* addition reaction WOF₄ + Si₂H₆ → W(SiH₃O)(SiH₃)F₄ in the gas phase: transition-state theory with Eckart tunneling on PW6B95-D3(BJ)//ωB97X-D3(BJ) (ωB97X-V for some structures) (remark: not checked against measurements; may be far slower at low pressure) log₁₀ of the rate coefficient in cm³ molecule⁻¹ s⁻¹ at 100 °C in the high-pressure limit -35.4, log₁₀ of the rate coefficient in cm³ molecule⁻¹ s⁻¹ at 200 °C in the high-pressure limit -31.0, log₁₀ of the rate coefficient in cm³ molecule⁻¹ s⁻¹ at 300 °C in the high-pressure limit -28.0, log₁₀ of the rate coefficient in cm³ molecule⁻¹ s⁻¹ at 400 °C in the high-pressure limit -25.9
* the gas-phase protolysis WO2Cl2 + CH3CH(CH3)OH → WO2(CH3CH(CH3)O)Cl + HCl: transition-state theory with Eckart tunneling on PBE0-D3(BJ)//ωB97X-D3(BJ) (remark: the same calculation in ωB97M-V missed its lab check on rates) log₁₀ of the rate coefficient in cm³ molecule⁻¹ s⁻¹ at 100 °C in the high-pressure limit -16.5, log₁₀ of the rate coefficient in cm³ molecule⁻¹ s⁻¹ at 200 °C in the high-pressure limit -16.3, log₁₀ of the rate coefficient in cm³ molecule⁻¹ s⁻¹ at 300 °C in the high-pressure limit -16.2, log₁₀ of the rate coefficient in cm³ molecule⁻¹ s⁻¹ at 400 °C in the high-pressure limit -16.0
* vapor-phase reaction of the amidinate Rh(Me-amd)(CO)₂ with HBr yielding RhH(Me-amd)Br(CO)₂, Me-amd: N,N'-dimethylacetamidinate: transition-state theory with Eckart tunneling on r2SCAN-D4//ωB97X-D3(BJ) (remark: the same calculation in ωB97M-V missed its lab check on rates; may be far slower at low pressure) log₁₀ of the rate coefficient in cm³ molecule⁻¹ s⁻¹ at 100 °C in the high-pressure limit -15.7, log₁₀ of the rate coefficient in cm³ molecule⁻¹ s⁻¹ at 200 °C in the high-pressure limit -15.3, log₁₀ of the rate coefficient in cm³ molecule⁻¹ s⁻¹ at 300 °C in the high-pressure limit -15.0, log₁₀ of the rate coefficient in cm³ molecule⁻¹ s⁻¹ at 400 °C in the high-pressure limit -14.7
* the gas-phase protolysis WO2Cl2 + CH3CH2OH → WO2(CH3CH2O)Cl + HCl: transition-state theory with Eckart tunneling on CCSD(T)//ωB97X-D3(BJ) (remark: the same calculation in ωB97M-V missed its lab check on rates; its basis overbinds saddles with such heavy atoms, so the barrier is probably too low) log₁₀ of the rate coefficient in cm³ molecule⁻¹ s⁻¹ at 100 °C in the high-pressure limit -16.6, log₁₀ of the rate coefficient in cm³ molecule⁻¹ s⁻¹ at 200 °C in the high-pressure limit -16.3, log₁₀ of the rate coefficient in cm³ molecule⁻¹ s⁻¹ at 300 °C in the high-pressure limit -16.0, log₁₀ of the rate coefficient in cm³ molecule⁻¹ s⁻¹ at 400 °C in the high-pressure limit -15.9
* the gas-phase protolysis SiH2ClN(CH3)2 + HCl → SiHCl2N(CH3)2 + H2: transition-state theory with Eckart tunneling on r2SCAN-D4//ωB97X-D3(BJ) (remark: the same calculation in ωB97M-V missed its lab check on rates) log₁₀ of the rate coefficient in cm³ molecule⁻¹ s⁻¹ at 100 °C in the high-pressure limit -28.5, log₁₀ of the rate coefficient in cm³ molecule⁻¹ s⁻¹ at 200 °C in the high-pressure limit -25.2, log₁₀ of the rate coefficient in cm³ molecule⁻¹ s⁻¹ at 300 °C in the high-pressure limit -23.1, log₁₀ of the rate coefficient in cm³ molecule⁻¹ s⁻¹ at 400 °C in the high-pressure limit -21.5
* gas-phase reaction Ru(C2H5)Cp(CO)2 + SiF(OH)(OSiH3)2 → Ru(OSiF(OSiH3)2)Cp(CO)2 + C2H6, second reactant: a molecular model of a silanol beside a fluoride; surface modeled: silica: transition-state theory with Eckart tunneling on r2SCAN-D4//ωB97X-D3(BJ) (remark: not checked against measurements; one step's saddle wasn't found in DFT) log₁₀ of the rate coefficient in cm³ molecule⁻¹ s⁻¹ at 100 °C in the high-pressure limit -33.2, log₁₀ of the rate coefficient in cm³ molecule⁻¹ s⁻¹ at 200 °C in the high-pressure limit -29.8, log₁₀ of the rate coefficient in cm³ molecule⁻¹ s⁻¹ at 300 °C in the high-pressure limit -27.6, log₁₀ of the rate coefficient in cm³ molecule⁻¹ s⁻¹ at 400 °C in the high-pressure limit -26.0
* gas-phase silylation Cu(dmap)2 + Si2H6 → Cu(SiH3)(dmap) + SiH3OCH(CH2N(CH3)2)(CH3), dmap: 1-dimethylamino-2-propoxide: transition-state theory with Eckart tunneling on PW6B95-D3(BJ)//ωB97X-D3(BJ) (remark: not checked against measurements) log₁₀ of the rate coefficient in cm³ molecule⁻¹ s⁻¹ at 100 °C in the high-pressure limit -19.6, log₁₀ of the rate coefficient in cm³ molecule⁻¹ s⁻¹ at 200 °C in the high-pressure limit -18.8, log₁₀ of the rate coefficient in cm³ molecule⁻¹ s⁻¹ at 300 °C in the high-pressure limit -18.2, log₁₀ of the rate coefficient in cm³ molecule⁻¹ s⁻¹ at 400 °C in the high-pressure limit -17.8
* the gas-phase silylation CoCl2 + SiH2Cl2 → Co(SiHCl2)Cl + HCl: transition-state theory with Eckart tunneling on r2SCAN-D4//ωB97X-D3(BJ) (remark: not checked against measurements) log₁₀ of the rate coefficient in cm³ molecule⁻¹ s⁻¹ at 100 °C in the high-pressure limit -32.3, log₁₀ of the rate coefficient in cm³ molecule⁻¹ s⁻¹ at 200 °C in the high-pressure limit -28.1, log₁₀ of the rate coefficient in cm³ molecule⁻¹ s⁻¹ at 300 °C in the high-pressure limit -25.4, log₁₀ of the rate coefficient in cm³ molecule⁻¹ s⁻¹ at 400 °C in the high-pressure limit -23.5
* gas-phase ligand exchange Ni(acac)2 + SiH(CH3)3 → NiH(acac) + Si(CH3)3(OC(CH3)(CHC(CH3)(O))), acac: acetylacetonate: transition-state theory with Eckart tunneling on ωB97M-V//ωB97X-D3(BJ) (remark: not checked against measurements; a ground state's spin is unsure) log₁₀ of the rate coefficient in cm³ molecule⁻¹ s⁻¹ at 100 °C in the high-pressure limit -25.9, log₁₀ of the rate coefficient in cm³ molecule⁻¹ s⁻¹ at 200 °C in the high-pressure limit -23.8, log₁₀ of the rate coefficient in cm³ molecule⁻¹ s⁻¹ at 300 °C in the high-pressure limit -22.4, log₁₀ of the rate coefficient in cm³ molecule⁻¹ s⁻¹ at 400 °C in the high-pressure limit -21.5
* gas-phase conversion of ZrF₃I to ZrF₂I₂ via protonolysis by HI with release of HF: transition-state theory with Eckart tunneling on ωB97M-V//ωB97X-D3(BJ) (remark: this method missed its lab check on rates) log₁₀ of the rate coefficient in cm³ molecule⁻¹ s⁻¹ at 100 °C in the high-pressure limit -18.9, log₁₀ of the rate coefficient in cm³ molecule⁻¹ s⁻¹ at 200 °C in the high-pressure limit -17.7, log₁₀ of the rate coefficient in cm³ molecule⁻¹ s⁻¹ at 300 °C in the high-pressure limit -16.9, log₁₀ of the rate coefficient in cm³ molecule⁻¹ s⁻¹ at 400 °C in the high-pressure limit -16.3
* O-atom transfer Rh(CH₂CHCH₂)(CO)₂(g) + N₂O(g) → RhO(CH₂CHCH₂)(CO)₂(g) + N₂(g): transition-state theory with Eckart tunneling on CCSD(T)//ωB97X-D3(BJ) (remark: the same calculation in ωB97M-V missed its lab check on rates; part of the path wasn't followed, so the barrier may be higher; a far lower saddle may exist; its basis overbinds saddles with such heavy atoms, so the barrier is probably too low) log₁₀ of the rate coefficient in cm³ molecule⁻¹ s⁻¹ at 100 °C in the high-pressure limit -35.9, log₁₀ of the rate coefficient in cm³ molecule⁻¹ s⁻¹ at 200 °C in the high-pressure limit -31.0, log₁₀ of the rate coefficient in cm³ molecule⁻¹ s⁻¹ at 300 °C in the high-pressure limit -27.8, log₁₀ of the rate coefficient in cm³ molecule⁻¹ s⁻¹ at 400 °C in the high-pressure limit -25.5
* gas-phase abstraction Ir(acac)3 + H → Ir(CH3C(O)CHC(CH2)O)(acac)2 + H2, acac: acetylacetonate: transition-state theory with Eckart tunneling on PW6B95-D3(BJ)//ωB97X-D3(BJ) (remark: not checked against measurements) log₁₀ of the rate coefficient in cm³ molecule⁻¹ s⁻¹ at 100 °C in the high-pressure limit -12.8, log₁₀ of the rate coefficient in cm³ molecule⁻¹ s⁻¹ at 200 °C in the high-pressure limit -12.3, log₁₀ of the rate coefficient in cm³ molecule⁻¹ s⁻¹ at 300 °C in the high-pressure limit -11.9, log₁₀ of the rate coefficient in cm³ molecule⁻¹ s⁻¹ at 400 °C in the high-pressure limit -11.6